Calculated properties

crystal, symmetry, system, functional, remark, result
rock-salt HfN, Fm3̄m, "under biaxial strain of +3% in the (001) plane, other dimensions fixed", r²SCAN, -, mean distance to the nearest neighbour 2.256 Å; shortest distance from Hf to its first shell of neighbours 2.256 Å; longest distance from Hf to its first shell of neighbours 2.323 Å
TiVS₄, -, "freestanding sheet, lattice fixed to that of HfVS₄", PBE, -, mean distance to the nearest neighbour 2.417 Å; height between the outermost atoms 2.783 Å; mean distance from the Ti site to its 6 nearest neighbours 2.448 Å
In₃Al₄P₅As₂, Cm, strained +1.2% in shear between [001] and [010], PBE, -, mean distance to the nearest neighbour 2.444 Å; shortest distance from Al to its first shell of neighbours 2.384 Å; longest distance from Al to its first shell of neighbours 2.480 Å
ZnTe, -, "under uniaxial strain of -4.5% in the [110] direction, other dimensions fixed", PBE, -, mean distance to the nearest neighbour 2.626 Å; shortest distance from Te to its first shell of neighbours 2.626 Å; longest distance from Te to its first shell of neighbours 2.647 Å
Li₄AsH, I4₁/a, "under uniaxial strain of -2.25% in the [001] direction, other dimensions fixed", PBEsol, -, mean distance to the nearest neighbour 1.962 Å; shortest distance from H to its first shell of neighbours 1.852 Å; longest distance from H to its first shell of neighbours 1.852 Å
TiWSi₄, Amm2, "under uniaxial strain of +2% in the [100] direction, other dimensions fixed", PBEsol, -, mean distance to the nearest neighbour 2.575 Å; shortest distance from Ti to its first shell of neighbours 2.640 Å; longest distance from Ti to its first shell of neighbours 2.697 Å
CuScPCl, R3m, lattice fixed to that of CuScAsCl, PBE+D3(BJ), -, mean distance to the nearest neighbour 2.386 Å; mean distance from the P site to its 4 nearest neighbours 2.307 Å
Al4P3As, Amm2, "-3.6% biaxial strain in the (001) plane, other dimensions held", LDA, -, mean distance to the nearest neighbour 2.311 Å; shortest distance from As to its first shell of neighbours 2.356 Å; longest distance from As to its first shell of neighbours 2.363 Å
PbSi₂C₂Sn, P3m1, "under uniaxial strain of -3.6% in the [0001] direction, other dimensions fixed", rev-vdW-DF2, -, mean distance to the nearest neighbour 2.110 Å; shortest distance from Sn to its first shell of neighbours 2.244 Å; longest distance from Sn to its first shell of neighbours 2.324 Å
Ta2O5, Pmm2, "+2% biaxial strain in the (001) plane, other dimensions held", PBE, -, mean distance to the nearest neighbour 1.966 Å; shortest distance from O to its first shell of neighbours 1.931 Å; longest distance from O to its first shell of neighbours 2.162 Å
Cs₂AgSbCl₆ double perovskite, -, "under biaxial strain of +3% in the (001) plane, other dimensions fixed", PBEsol, -, mean distance to the nearest neighbour 2.878 Å; shortest distance from Cl to its first shell of neighbours 2.620 Å; longest distance from Cl to its first shell of neighbours 2.773 Å
Pt₄PbBi₂Sb, Pmm2, "under biaxial strain of +3% in the (001) plane, other dimensions fixed", PBE, -, mean distance to the nearest neighbour 2.870 Å; shortest distance from Pb to its first shell of neighbours 2.972 Å; longest distance from Pb to its first shell of neighbours 2.980 Å
ordered Zr₀.₅Ti₀.₅Se₂, P3̄m1, lattice fixed to that of ZrTiS₄, PBE+D3(BJ), -, mean distance to the nearest neighbour 2.576 Å; mean distance from the Se site to its 3 nearest neighbours 2.576 Å
Mg4TiN4, P-43m, on the lattice of Mg4ZrN4, PBEsol, -, mean distance to the nearest neighbour 2.109 Å; mean distance from the Ti site to its 4 nearest neighbours 2.079 Å
Li₄Nb₃Mn₃Te₂O₁₆, Cm, "under uniaxial strain of +2.4% in the [010] direction, other dimensions fixed", r²SCAN, not the ground state, mean distance to the nearest neighbour 1.941 Å; shortest distance from Mn to its first shell of neighbours 2.079 Å; longest distance from Mn to its first shell of neighbours 2.284 Å
GeC₃, Pmm2, lattice fixed to that of SiC₃, PBE+D3(BJ), -, mean distance to the nearest neighbour 1.506 Å; mean distance from the Ge site to its 3 nearest neighbours 1.786 Å